Computed values

With DFT-r2SCAN, we obtain for W_Ga in Ga1 In1 O4 Zn1 (P2/m) (Ga and Zn ordered in rows, charge +3, atom: O with 1 W at 1.79 Å and 2 Zn at 2.11 Å, 1.8 Å from the defect) a ground-state q_Bader(O) of -1.10 e and a shift in the QTAIM atomic charge of O from its value in the defect-free crystal of 0.20 e.